Ac1 Na1 Pb2 Se4 (space group I4/mmm, no. 139) | DFT-PBEsol | bulk modulus: 48 GPa
Bi1 Cu1 Na2 (space group Cmcm, no. 63) | DFT-PBEsol (remark: without LO-TO splitting) | highest optical phonon frequency at Γ: 223 1/cm
ordered Na2.5Li0.5Sb (space group P4/mmm, no. 123) | r2SCAN+D4 | calculated energy gap: 1.00 eV
ordered Mo1.5W1.5Pt (space group R32, no. 155) | DFT-PBEsol (remark: doubtful) | density of states N(E) averaged over approximately E_F ± 0.2 eV: 0.968 states/eV per atom
B2 N1 P1 (space group P3m1, no. 156) | LDA (VWN) (remark: doubtful: the gap is so narrow that the bands may be inverted) | hole effective mass (harmonic mean over directions): 0.326 m₀
AgScPbO4 (space group I-4) | MS1 | calculated energy gap: 0.71 eV
In1 Rh1 (space group P6_3/mmc, no. 194) | DFT-HSE06 | calculated energy gap: 0.00 eV
zinc-blende ZnSe (space group F-43m), +2.25% uniaxial strain along [110] | mBEEF | calculated lowest direct band-gap energy E_dir: 1.890 eV [measured: unstrained ZnSe (cubic, F-43m): band gap 2.8 eV]
Ga1 S1 Sb1 Zn1 (space group Cm, no. 8) | DFT-r2SCAN | largest normal-mode wavenumber at the simulation cell's Brillouin-zone center: 308.9 1/cm
K2SnGeBr6 (space group R3) | DFT-r2SCAN (remark: doubtful: this method may have relaxed the cell to another structure than the given one) | mean electronic dielectric constant ε_∞: 3.517
Mg2 S3 Te1 Zn2 (space group Amm2, no. 38), -3.6% [010] uniaxial strain | DFT-r2SCAN | volume: 23.1 Å3/atom
K1 La1 S1 Te1 (space group R3m, no. 160) | DFT-r2SCAN | mean electronic dielectric constant ε_∞: 5.123 | mean long-wavelength refractive index: 2.264 | birefringence Δn (n_e − n_o): -0.342